Simulation summary

We ran PBEsol on CoNiGe₂Si₂ (R3̄m, No. 166) and found that its density of states N(E) averaged over approximately EF ± 0.2 eV is 0.203 states/eV per atom.
When a PtZnGa₂Al₂(0 1 0) slab (R3m, No. 160) (thickness t = 6.3 Å) is calculated with PW91, the density of states N(E) averaged over approximately EF ± 0.2 eV is 0.469 states/eV per atom.
When TiSn2Se6 (C2/m) is calculated with PBE+D3(BJ), the density of states N(E) averaged over approximately EF ± 0.2 eV is 0.295 states/eV per atom.
When a Zr₂Ni(1 0 1) slab (I4/mcm, No. 140) (thickness t = 4.0 Å) is calculated with r²SCAN, the density of states N(E) averaged over approximately EF ± 0.2 eV is 1.051 states/eV per atom.
We ran PBEsol on an YGa₂(112̄0) slab (P6/mmm, No. 191) (thickness t = 6.4 Å) (remark: doubtful) and found that its density of states N(E) averaged over approximately EF ± 0.2 eV is 0.820 states/eV per atom.
We ran rev-vdW-DF2 on TaNbAsP (Imm2, No. 44) and found that its density of states N(E) averaged over approximately EF ± 0.2 eV is 0.176 states/eV per atom.
We ran PBE on a TiNbO₄(1 0 0) slab (I4̄m2, No. 119) (thickness t = 3.9 Å) and found that its density of states N(E) averaged over approximately EF ± 0.2 eV is 0.382 states/eV per atom.
When a W₂AlSi₃(1 1 0) slab (P4mm, No. 99) (thickness t = 9.1 Å) is calculated with PBE, the density of states N(E) averaged over approximately EF ± 0.2 eV is 0.603 states/eV per atom.
When the (11-20) surface of L11 CoPt (R-3m) (5.4 Å film) is calculated with PBE, the density of states N(E) averaged over approximately EF ± 0.2 eV is 1.309 states/eV per atom, the spin polarisation near the Fermi level is -70.84 % and the highest spin moment of any atom is 2.049 μ_B.
When the (10-10) surface of alpha-Ti (P63/mmc) (20.1 Å film) is calculated with PBEsol, the density of states N(E) averaged over approximately EF ± 0.2 eV is 1.313 states/eV per atom.
We ran PBE on a thin (010)-oriented layer of WGeSi (thickness ≈ 8 Å, indexed as {001} in the underlying tetragonal cell) and found that its density of states N(E) averaged over approximately EF ± 0.2 eV is 0.601 states/eV per atom.
We ran LDA on the (100) surface of Ti2Cu (I4/mmm) (7.2 Å film) and found that its density of states N(E) averaged over approximately EF ± 0.2 eV is 1.225 states/eV per atom.
We ran LDA on a dhcp Al(0001) slab (thickness t = 4.7 Å) (remark: doubtful) and found that its density of states N(E) averaged over approximately EF ± 0.2 eV is 0.457 states/eV per atom.
When a TiMoNH(112̄0) slab (R3m, No. 160) (thickness t = 4.4 Å) is calculated with LDA, the density of states N(E) averaged over approximately EF ± 0.2 eV is 0.602 states/eV per atom.
When a FeCoB₂(0 1 0) slab (Pmc2₁, No. 26) (thickness t = 11.8 Å) is calculated with PBEsol, the density of states N(E) averaged over approximately EF ± 0.2 eV is 0.738 states/eV per atom, the spin polarisation near the Fermi level is -46.72 % and the highest spin moment of any atom is 2.477 μ_B.
When a fcc Au(1 1 1) slab (thickness t = 4.7 Å) is calculated with PBE+D3, the density of states N(E) averaged over approximately EF ± 0.2 eV is 0.316 states/eV per atom.
We ran r²SCAN on the (001) surface of Ti3CN2 (Immm) (4.5 Å film) and found that its density of states N(E) averaged over approximately EF ± 0.2 eV is 0.289 states/eV per atom.
When a CoCuSi₄(112̄0) slab (R3̄m, No. 166) (thickness t = 3.9 Å) is calculated with PBEsol, the density of states N(E) averaged over approximately EF ± 0.2 eV is 0.395 states/eV per atom.
When the (110) surface of TiSiGe (F222) (4.3 Å film) is calculated with r²SCAN, the density of states N(E) averaged over approximately EF ± 0.2 eV is 0.380 states/eV per atom.
We ran PBEsol on the (10-10) surface of Ag3In (P-3m1) (7.8 Å film) and found that its density of states N(E) averaged over approximately EF ± 0.2 eV is 0.329 states/eV per atom.
We ran PBEsol on a LuY(101̄0) slab (R3̄m, No. 166) (thickness t = 6.0 Å) and found that its density of states N(E) averaged over approximately EF ± 0.2 eV is 2.392 states/eV per atom.
When a (001) film of Sr2CuO4 (about 12 Å thick (on the ordered crystal's own axes), with Pb for the outermost Sr) is calculated with WC (remark: doubtful), the density of states N(E) averaged over approximately EF ± 0.2 eV is 0.328 states/eV per atom.
When an AgPb(1 1 0) slab (Pm3̄m, No. 221) (thickness t = 10.3 Å) is calculated with r²SCAN, the density of states N(E) averaged over approximately EF ± 0.2 eV is 0.508 states/eV per atom.
We ran optB86b-vdW on a (001) film of Ta2NbGe6 (about 14 Å thick ({0001} on the underlying hexagonal axes), with Hf for the outermost Ta) and found that its density of states N(E) averaged over approximately EF ± 0.2 eV is 0.518 states/eV per atom.
We ran r²SCAN on an IrMoO₅(0 1 0) slab (Amm2, No. 38) (thickness t = 9.9 Å) and found that its density of states N(E) averaged over approximately EF ± 0.2 eV is 0.297 states/eV per atom.
We ran LDA on a RuCoAl₂(1 1 0) slab (P4/mmm, No. 123) (thickness t = 10.3 Å) and found that its density of states N(E) averaged over approximately EF ± 0.2 eV is 0.858 states/eV per atom.
We ran PW91 on rutile VO₂ and found that its density of states N(E) averaged over approximately EF ± 0.2 eV is 0.459 states/eV per atom, its spin polarisation near the Fermi level is 97.61 % and its highest spin moment of any atom is 1.022 μ_B.
We ran r²SCAN on a WMo₅(1 0 0) slab (C2/m, No. 12) (thickness t = 11.5 Å) and found that its density of states N(E) averaged over approximately EF ± 0.2 eV is 0.688 states/eV per atom.
When a thin (100)-oriented layer of ordered W₀.₅Mo₀.₅Si₂ (approximately 8 Å in thickness, {001}-oriented in the parent tetragonal frame, arsenic in place of the outermost silicon) is calculated with PBE, the density of states N(E) averaged over approximately EF ± 0.2 eV is 0.740 states/eV per atom.
When an YCuCoP₂(1 0 0) slab (I4̄m2, No. 119) (thickness t = 3.9 Å) is calculated with PBEsol (remark: doubtful), the density of states N(E) averaged over approximately EF ± 0.2 eV is 0.393 states/eV per atom.
We ran PBEsol on a HfNbN₂(0 0 1) slab (Pmmn, No. 59) (thickness t = 5.3 Å) and found that its density of states N(E) averaged over approximately EF ± 0.2 eV is 0.632 states/eV per atom.
We ran PBE on an ordered Ta₀.₅Nb₀.₅Ga₃(0 1 0) slab (C2/m, No. 12) (thickness t = 7.7 Å) and found that its density of states N(E) averaged over approximately EF ± 0.2 eV is 0.536 states/eV per atom.